DFT results

| compound | space group | case | method | remark | E<sub>vac</sub> − E<sub>VBM</sub> [eV] |
|---|---|---|---|---|---|
| Br<sub>6</sub>Mg<sub>2</sub>Sn | C2/m | atomically thin sheet, 2-layer stack | PBE+D3(BJ) | - | 6.2 |
| GeSSe<sub>5</sub>Sn<sub>2</sub> | - | atomically thin sheet | revPBE+D3(BJ) | doubtful | 5.8 |
| Al<sub>2</sub>As<sub>5</sub>In<sub>3</sub> | R3m | (11-20) slab, 6.3 Å thick | PBEsol | - | 5.1 |
| AlGaP<sub>2</sub> | P3m1 | (11-20) slab, 11.7 Å thick | revPBE+D3(BJ) | - | 5.5 |